DFT results

[AK13] cubic Cd1 Cl6 K2 Sr1 [Fm-3m, no. 225]: theoretical electronic band gap = 5.88 eV
[hybrid DFT (HSE06)] RuPSe [P21/c], +1.5% biaxial strain in the (001) plane: theoretical electronic band gap = 1.07 eV
[AM05] hexagonal La1 Pd1 Si1 [P-6m2, no. 187], [1-100] axis strained uniaxially by +2.4%: theoretical electronic band gap = 0.00 eV
[BEEF-vdW] CaLi2As2 [P-3m1], on the lattice of CaCu2As2: theoretical electronic band gap = 0.00 eV
[DFT-LDA] tetragonal Ag1 Au1 In1 Ni1 [I-4m2, no. 119]: theoretical electronic band gap = 0.00 eV
[DFT-LDA] WMo2Re [P4/mmm]: theoretical electronic band gap = 0.00 eV
[BEEF-vdW] cubic Ag1 Pd1 Ti2 [Fm-3m, no. 225], cell parameters taken from Sc2PdAg: theoretical electronic band gap = 0.00 eV
[hybrid DFT (HSE06)] ScZr3C [Pm-3m], on the lattice of ScZr3O: theoretical electronic band gap = 0.00 eV